DFT results

reactant complex of the gas-phase reaction Hf(N(CH3)2)3Cp + cyclo[NHSiH2NHSiH2] → Hf(NHSiH2NHSiH2(cyclo[CHCHCHCHCH]))(N(CH3)2)3, singlet; second reactant: a molecular model of a silazane ring of two Si; surface modeled: silicon nitride by ωB97X-D3(BJ) -> N-Si distance (additional bond between the two reactants) 1.99 Å, N-Si Mayer bond order (additional bond between the two reactants) 0.60, total Hirshfeld charge on the first reactant's atoms 0.16 e